{"formula": "a-InGaZnO4 (low density, 5.24 g/cc)", "case": "Zn atom (bonded to 4 O; 2.47 Å from the defect) at interstitial H (charge +1; as a hydroxyl; nearest metals Zn at 2.4 Å, Zn at 2.5 Å, In at 2.7 Å, Ga at 3.5 Å and In at 3.6 Å)", "xc": "HSE06 on r2SCAN geometries", "remark": "such values missed their lab check; a learned potential made the glass", "quadrupole coupling C_Q of ⁶⁷Zn [MHz]": 20.2}
{"formula": "amorphous indium zinc oxide with an atomic In:Zn ratio of 1:3", "case": "Zn atom (bonded to 4 O; 3.06 Å from the defect) at interstitial H (charge -1; as H on metal; nearest metals Zn at 1.6 Å, Zn at 1.7 Å, In at 2.7 Å, Zn at 2.7 Å and In at 2.8 Å)", "xc": "DFT-r2SCAN", "remark": "such values missed their lab check; a learned potential made the glass; usually not the lowest form at this charge", "quadrupole coupling C_Q of ⁶⁷Zn [MHz]": 13.2, "field-gradient asymmetry η": 0.43}
{"formula": "amorphous indium gallium zinc oxide with an atomic ratio of In:Ga:Zn = 2:1:2", "case": "Zn atom (bonded to 4 O; 3.95 Å from the defect) at an O vacancy (charge 0; the missing O was bonded to 1 In, 1 Ga and 1 Zn; nearest metals Ga at 1.6 Å, Zn at 1.6 Å, In at 2.0 Å, In at 3.5 Å and Ga at 3.6 Å)", "xc": "DFT-r2SCAN", "remark": "such values missed their lab check; a learned potential made the glass", "quadrupole coupling C_Q of ⁶⁷Zn [MHz]": 30.7, "field-gradient asymmetry η": 0.20}
{"formula": "amorphous indium gallium zinc oxide with an atomic ratio of In:Ga:Zn = 5:1:6", "case": "Zn atom (bonded to 4 O; to 5 O without the defect; 1.90 Å from the defect) at an O vacancy (charge 0; the missing O was bonded to 1 In, 1 Ga and 2 Zn; nearest metals Ga at 1.7 Å, In at 1.8 Å, Zn at 1.9 Å, Zn at 2.8 Å and Zn at 2.9 Å)", "xc": "HSE06 on r2SCAN geometries", "remark": "such values missed their lab check; a learned potential made the glass", "quadrupole coupling C_Q of ⁶⁷Zn [MHz]": -12.7}